Calculated properties

Ba₄IrS₆ [R-3c, rhombohedral] was studied in DFT-r2SCAN, where its calculated bandgap equals 0.00 eV.

Within r2SCAN+rVV10, AsS₃Sn [R-3, rhombohedral] is found to have a calculated bandgap of 1.04 eV.

Within DFT-HSE06, AlNi₆Ti₅ [Immm, orthorhombic] is found to have a DOS near E_F (about ±0.4 eV) of 0.603 states/eV per atom.

Within PET-OMAD-S (machine-learned potential), AuCaScSe₃ [P2₁/m, monoclinic] (remark: without LO-TO splitting) is found to have a highest-frequency Γ mode without LO–TO splitting of 258 cm^-1.

Within DFT-PBEsol, cupric molybdate-III ((001)-plane biaxial strain: -1%) is found to have a DOS near E_F (about ±0.4 eV) of 0.330 states/eV per atom and a max. atomic spin moment m_s of 0.000 Bohr magnetons.

α-aluminum trihydride (P = 20 GPa) was studied in DFT-PBEsol, where its total (electronic + ionic) dielectric constant equals 15.0.

Within r2SCANh, Mg2C3 [Pnnm] is found to have a calculated bandgap of 2.53 eV.

tetragonal barium metatitanate [P4mm, tetragonal] (-2.4% axial strain in the [110] direction) was studied in vdW-DF-C09, where its calculated smallest valence-to-conduction band gap at the same k-point equals 2.147 eV. In experiments on unstrained BaTiO3 (tetragonal, P4mm), the smallest direct gap is 3.13 eV (single crystal, 298 K, from k^2 extrapolation, optical absorption edge).